DFT results

Task: estimate the transition-state theory with Eckart tunneling on r2SCAN-D4//ωB97X-D3(BJ) result for the gas-phase protolysis MoCp(CO)2(NO) + HCl → MoCl(CO)2(NO) + CpH (remark: the same calculation in ωB97M-V missed its lab check on rates).
Answer: log10(k_∞/cm³ molecule⁻¹ s⁻¹) at 100 °C -26.7, log10(k_∞/cm³ molecule⁻¹ s⁻¹) at 200 °C -24.0, log10(k_∞/cm³ molecule⁻¹ s⁻¹) at 300 °C -22.2 and log10(k_∞/cm³ molecule⁻¹ s⁻¹) at 400 °C -20.9

Q: What does transition-state theory with Eckart tunneling on PW6B95-D3(BJ)//ωB97X-D3(BJ) give for Nb(CH₃O)₅ + Si₂H₆ → Nb(CH₃O)₄(SiH₃) + SiH₃OCH₃ (silylation, gas phase) (remark: not checked against measurements)?
A: The log10(k_∞/cm³ molecule⁻¹ s⁻¹) at 100 °C is -25.4, the log10(k_∞/cm³ molecule⁻¹ s⁻¹) at 200 °C is -23.4, the log10(k_∞/cm³ molecule⁻¹ s⁻¹) at 300 °C is -22.0 and the log10(k_∞/cm³ molecule⁻¹ s⁻¹) at 400 °C is -21.0.

Task: estimate the transition-state theory with Eckart tunneling on PBE0-D3(BJ)//ωB97X-D3(BJ) result for ligand exchange between Ga(CH₃)₃ and SiH₃N(CH₃)₂ to give Ga(N(CH₃)₂)(CH₃)₂ and SiH₃CH₃ in the gas phase (remark: not checked against measurements).
Answer: log10(k_∞/cm³ molecule⁻¹ s⁻¹) at 100 °C -23.5, log10(k_∞/cm³ molecule⁻¹ s⁻¹) at 200 °C -21.9, log10(k_∞/cm³ molecule⁻¹ s⁻¹) at 300 °C -20.9 and log10(k_∞/cm³ molecule⁻¹ s⁻¹) at 400 °C -20.1

Task: estimate the transition-state theory with Eckart tunneling on ωB97M-V//ωB97X-D3(BJ) result for the gas-phase abstraction pathway from MoO₂F₂ + SiH₃ to MoO₂F + SiH₃F (remark: not checked against measurements; a far lower saddle may exist; overstated, as the saddle lies below the reactants).
Answer: log10(k_∞/cm³ molecule⁻¹ s⁻¹) at 100 °C -12.4, log10(k_∞/cm³ molecule⁻¹ s⁻¹) at 200 °C -12.6, log10(k_∞/cm³ molecule⁻¹ s⁻¹) at 300 °C -12.8 and log10(k_∞/cm³ molecule⁻¹ s⁻¹) at 400 °C -12.8

Q: What does transition-state theory with Eckart tunneling on ωB97M-V//ωB97X-D3(BJ) give for the gas-phase oxidative addition IrCl(CO)2 + SiH2Cl2 → Ir(SiH2Cl)Cl2(CO)2 (remark: this method missed its lab check on rates; overstated, as the saddle lies below the reactants; may be far slower at low pressure)?
A: The log10(k_∞/cm³ molecule⁻¹ s⁻¹) at 100 °C is -11.2, the log10(k_∞/cm³ molecule⁻¹ s⁻¹) at 200 °C is -12.1, the log10(k_∞/cm³ molecule⁻¹ s⁻¹) at 300 °C is -12.7 and the log10(k_∞/cm³ molecule⁻¹ s⁻¹) at 400 °C is -13.1.

Q: What does transition-state theory with Eckart tunneling on r2SCAN-D4//ωB97X-D3(BJ) give for the gas-phase reaction MoOCl4 + SiF(OH)(OSiH3)2 → MoO(OSiF(OSiH3)2)Cl3 + HCl (second reactant: a molecular model of a silanol beside a fluoride; surface modeled: silica) (remark: not checked against measurements)?
A: The log10(k_∞/cm³ molecule⁻¹ s⁻¹) at 100 °C is -18.1, the log10(k_∞/cm³ molecule⁻¹ s⁻¹) at 200 °C is -17.8, the log10(k_∞/cm³ molecule⁻¹ s⁻¹) at 300 °C is -17.6 and the log10(k_∞/cm³ molecule⁻¹ s⁻¹) at 400 °C is -17.5.

Task: estimate the transition-state theory with Eckart tunneling on PW6B95-D3(BJ)//ωB97X-D3(BJ) result for the gas-phase oxidative addition Rh(EtCp)(CO) + NH3 → RhH(EtCp)(NH2)(CO) (remark: the same calculation in ωB97M-V missed its lab check on rates; may be far slower at low pressure; the pair may be trapped as a complex).
Answer: log10(k_∞/cm³ molecule⁻¹ s⁻¹) at 100 °C -15.7, log10(k_∞/cm³ molecule⁻¹ s⁻¹) at 200 °C -15.4, log10(k_∞/cm³ molecule⁻¹ s⁻¹) at 300 °C -15.1 and log10(k_∞/cm³ molecule⁻¹ s⁻¹) at 400 °C -14.9

Task: estimate the transition-state theory with Eckart tunneling on r2SCAN-D4//ωB97X-D3(BJ) result for the gas-phase proton-transfer reaction SiCl(CH₃)₃ + HCOOH → SiCl(CH₃)₂(OCHO) + CH₄ (remark: the same calculation in ωB97M-V missed its lab check on rates).
Answer: log10(k_∞/cm³ molecule⁻¹ s⁻¹) at 100 °C -34.0, log10(k_∞/cm³ molecule⁻¹ s⁻¹) at 200 °C -30.1, log10(k_∞/cm³ molecule⁻¹ s⁻¹) at 300 °C -27.5 and log10(k_∞/cm³ molecule⁻¹ s⁻¹) at 400 °C -25.6

Task: estimate the transition-state theory with Eckart tunneling on PW6B95-D3(BJ)//ωB97X-D3(BJ) result for the gas-phase abstraction pathway from SiCl₄ + CH₃ to SiCl₃ + CH₃Cl.
Answer: log10(k_∞/cm³ molecule⁻¹ s⁻¹) at 100 °C -27.9, log10(k_∞/cm³ molecule⁻¹ s⁻¹) at 200 °C -24.6, log10(k_∞/cm³ molecule⁻¹ s⁻¹) at 300 °C -22.4 and log10(k_∞/cm³ molecule⁻¹ s⁻¹) at 400 °C -20.8

Q: What does transition-state theory with Eckart tunneling on PW6B95-D3(BJ)//ωB97X-D3(BJ) give for Zn(CH₃)₂ + Si₂H₆ → Zn(SiH₃)(CH₃) + SiH₃CH₃ (silylation, gas phase) (remark: not checked against measurements)?
A: The log10(k_∞/cm³ molecule⁻¹ s⁻¹) at 100 °C is -34.5, the log10(k_∞/cm³ molecule⁻¹ s⁻¹) at 200 °C is -30.2, the log10(k_∞/cm³ molecule⁻¹ s⁻¹) at 300 °C is -27.3 and the log10(k_∞/cm³ molecule⁻¹ s⁻¹) at 400 °C is -25.2.

Q: What does transition-state theory with Eckart tunneling on ωB97M-V//ωB97X-D3(BJ) give for InCl₃ + SiH₄ → In(SiH₃)Cl₂ + HCl (silylation, gas phase) (remark: not checked against measurements)?
A: The log10(k_∞/cm³ molecule⁻¹ s⁻¹) at 100 °C is -32.4, the log10(k_∞/cm³ molecule⁻¹ s⁻¹) at 200 °C is -28.2, the log10(k_∞/cm³ molecule⁻¹ s⁻¹) at 300 °C is -25.4 and the log10(k_∞/cm³ molecule⁻¹ s⁻¹) at 400 °C is -23.4.

Q: What does transition-state theory with Eckart tunneling on PBE0-D3(BJ)//ωB97X-D3(BJ) give for the gas-phase proton-transfer reaction Ga(CH₃)₃ + HI → Ga(CH₃)₂I + CH₄ (remark: the same calculation in ωB97M-V missed its lab check on rates)?
A: The log10(k_∞/cm³ molecule⁻¹ s⁻¹) at 100 °C is -13.9, the log10(k_∞/cm³ molecule⁻¹ s⁻¹) at 200 °C is -13.7, the log10(k_∞/cm³ molecule⁻¹ s⁻¹) at 300 °C is -13.5 and the log10(k_∞/cm³ molecule⁻¹ s⁻¹) at 400 °C is -13.4.

Task: estimate the transition-state theory with Eckart tunneling on CCSD(T)//ωB97X-D3(BJ) (ωB97X-V for some structures) result for the gas-phase ligand-exchange reaction WOF₄ + Si₂H₆ → WH(O)F₃ + SiH₃SiH₂F (remark: not checked against measurements; its basis overbinds saddles with such heavy atoms, so the barrier is probably too low).
Answer: log10(k_∞/cm³ molecule⁻¹ s⁻¹) at 100 °C -25.3, log10(k_∞/cm³ molecule⁻¹ s⁻¹) at 200 °C -23.0, log10(k_∞/cm³ molecule⁻¹ s⁻¹) at 300 °C -21.4 and log10(k_∞/cm³ molecule⁻¹ s⁻¹) at 400 °C -20.2

Task: estimate the transition-state theory with Eckart tunneling on PW6B95-D3(BJ)//ωB97X-D3(BJ) result for the gas-phase reaction Al(CH3CH(CH3)O)(CH3)2 + Si(OH)(OSiH3)3 → Al(CH3CH(CH3)O)(CH3)(OH) + Si(CH3)(OSiH3)3 (second reactant: a molecular model of a lone silanol; surface modeled: silica) (remark: not checked against measurements).
Answer: log10(k_∞/cm³ molecule⁻¹ s⁻¹) at 100 °C -22.0, log10(k_∞/cm³ molecule⁻¹ s⁻¹) at 200 °C -21.3, log10(k_∞/cm³ molecule⁻¹ s⁻¹) at 300 °C -20.9 and log10(k_∞/cm³ molecule⁻¹ s⁻¹) at 400 °C -20.5

Task: estimate the transition-state theory with Eckart tunneling on ωB97M-V//ωB97X-D3(BJ) result for the gas-phase silylation RuCl2(CO)3 + Si2H6 → Ru(SiH3)Cl(CO)3 + SiH3Cl (remark: not checked against measurements; overstated, as the saddle lies below the reactants).
Answer: log10(k_∞/cm³ molecule⁻¹ s⁻¹) at 100 °C -11.3, log10(k_∞/cm³ molecule⁻¹ s⁻¹) at 200 °C -12.2, log10(k_∞/cm³ molecule⁻¹ s⁻¹) at 300 °C -12.8 and log10(k_∞/cm³ molecule⁻¹ s⁻¹) at 400 °C -13.1

Q: What does transition-state theory with Eckart tunneling on PBE0-D3(BJ)//ωB97X-D3(BJ) give for the gas-phase proton-transfer reaction SiCl(CH₃)₃ + CH₃OH → SiCl(CH₃)₂(OCH₃) + CH₄ (remark: the same calculation in ωB97M-V missed its lab check on rates)?
A: The log10(k_∞/cm³ molecule⁻¹ s⁻¹) at 100 °C is -35.6, the log10(k_∞/cm³ molecule⁻¹ s⁻¹) at 200 °C is -31.2, the log10(k_∞/cm³ molecule⁻¹ s⁻¹) at 300 °C is -28.3 and the log10(k_∞/cm³ molecule⁻¹ s⁻¹) at 400 °C is -26.2.

Q: What does transition-state theory with Eckart tunneling on PBE0-D3(BJ)//ωB97X-D3(BJ) give for the gas-phase reaction H2O + SiH(OSiH3)3 → H2 + Si(OH)(OSiH3)3 (second reactant: a molecular model of a hydride; surface modeled: silica) (remark: not checked against measurements)?
A: The log10(k_∞/cm³ molecule⁻¹ s⁻¹) at 100 °C is -31.7, the log10(k_∞/cm³ molecule⁻¹ s⁻¹) at 200 °C is -28.0, the log10(k_∞/cm³ molecule⁻¹ s⁻¹) at 300 °C is -25.4 and the log10(k_∞/cm³ molecule⁻¹ s⁻¹) at 400 °C is -23.6.

Q: What does transition-state theory with Eckart tunneling on PW6B95-D3(BJ)//ωB97X-D3(BJ) give for the gas-phase reaction Al(CH3CH(CH3)O)(CH3)2 + SiF(OH)(OSiH3)2 → Al(OSiF(OSiH3)2)(CH3CH(CH3)O)(CH3) + CH4 (second reactant: a molecular model of a silanol beside a fluoride; surface modeled: silica) (remark: not checked against measurements; overstated, as the saddle lies below the reactants)?
A: The log10(k_∞/cm³ molecule⁻¹ s⁻¹) at 100 °C is -13.5, the log10(k_∞/cm³ molecule⁻¹ s⁻¹) at 200 °C is -14.6, the log10(k_∞/cm³ molecule⁻¹ s⁻¹) at 300 °C is -15.2 and the log10(k_∞/cm³ molecule⁻¹ s⁻¹) at 400 °C is -15.6.

Q: What does transition-state theory with Eckart tunneling on r2SCAN-D4//ωB97X-D3(BJ) give for Rh(CH₂CHCH₂)₃ + Si₂H₆ → Rh(CH₂CHCH₂)₂(SiH₃) + SiH₃CH₂CHCH₂ (silylation, gas phase) (remark: not checked against measurements)?
A: The log10(k_∞/cm³ molecule⁻¹ s⁻¹) at 100 °C is -22.0, the log10(k_∞/cm³ molecule⁻¹ s⁻¹) at 200 °C is -20.6, the log10(k_∞/cm³ molecule⁻¹ s⁻¹) at 300 °C is -19.7 and the log10(k_∞/cm³ molecule⁻¹ s⁻¹) at 400 °C is -19.0.

Task: estimate the transition-state theory with Eckart tunneling on PW6B95-D3(BJ)//ωB97X-D3(BJ) (ωB97X-V for some structures) result for the gas-phase addition of NH₃ to MoOF₄ to form Mo(NH₂)(OH)F₄ (remark: not checked against measurements; may be far slower at low pressure).
Answer: log10(k_∞/cm³ molecule⁻¹ s⁻¹) at 100 °C -33.5, log10(k_∞/cm³ molecule⁻¹ s⁻¹) at 200 °C -29.3, log10(k_∞/cm³ molecule⁻¹ s⁻¹) at 300 °C -26.4 and log10(k_∞/cm³ molecule⁻¹ s⁻¹) at 400 °C -24.4

Task: estimate the transition-state theory with Eckart tunneling on r2SCAN-D4//ωB97X-D3(BJ) result for the gas-phase reaction SiCl3(CH2CH2CH3) + cyclo[NHSiH2NHSiH2] → SiCl2(CH2CH2CH3)(NHSiH2NHSiH2Cl) (second reactant: a molecular model of a silazane ring of two Si; surface modeled: silicon nitride) (remark: not checked against measurements; a structure keeps a stray imaginary mode; part of the path wasn't followed, so the barrier may be higher).
Answer: log10(k_∞/cm³ molecule⁻¹ s⁻¹) at 100 °C -21.2, log10(k_∞/cm³ molecule⁻¹ s⁻¹) at 200 °C -20.1, log10(k_∞/cm³ molecule⁻¹ s⁻¹) at 300 °C -19.4 and log10(k_∞/cm³ molecule⁻¹ s⁻¹) at 400 °C -18.9

Q: What does transition-state theory with Eckart tunneling on PW6B95-D3(BJ)//ωB97X-D3(BJ) give for the gas-phase ligand-exchange reaction MoO₂Br₂ + BCl₃ → MoO₂BrCl + BBrCl₂ (remark: not checked against measurements)?
A: The log10(k_∞/cm³ molecule⁻¹ s⁻¹) at 100 °C is -22.2, the log10(k_∞/cm³ molecule⁻¹ s⁻¹) at 200 °C is -20.7, the log10(k_∞/cm³ molecule⁻¹ s⁻¹) at 300 °C is -19.6 and the log10(k_∞/cm³ molecule⁻¹ s⁻¹) at 400 °C is -18.9.

Task: estimate the transition-state theory with Eckart tunneling on r2SCAN-D4//ωB97X-D3(BJ) result for the gas-phase ligand exchange Ru(EtCp)(dmpd) + Al(CH3)3 → Ru(dmpd)(CH3) + Al(EtCp)(CH3)2 (dmpd: 2,4-dimethylpentadienyl) (remark: not checked against measurements; in ωB97M-V at 300 °C it's limited by the products' separation, so only an upper bound).
Answer: log10(k_∞/cm³ molecule⁻¹ s⁻¹) at 100 °C -39.6, log10(k_∞/cm³ molecule⁻¹ s⁻¹) at 200 °C -32.9, log10(k_∞/cm³ molecule⁻¹ s⁻¹) at 300 °C -28.5 and log10(k_∞/cm³ molecule⁻¹ s⁻¹) at 400 °C -25.5

Task: estimate the transition-state theory with Eckart tunneling on PW6B95-D3(BJ)//ωB97X-D3(BJ) result for the gas-phase reaction HfI4 + Si(OCH3)(OSiH3)3 → Hf(CH3O)I3 + SiI(OSiH3)3 (second reactant: a molecular model of a methoxy group; surface modeled: silica) (remark: not checked against measurements; another of the model's groups binds in the highest saddle, which may lie too low; overstated, as the saddle lies below the reactants).
Answer: log10(k_∞/cm³ molecule⁻¹ s⁻¹) at 100 °C -16.9, log10(k_∞/cm³ molecule⁻¹ s⁻¹) at 200 °C -17.1, log10(k_∞/cm³ molecule⁻¹ s⁻¹) at 300 °C -17.1 and log10(k_∞/cm³ molecule⁻¹ s⁻¹) at 400 °C -17.1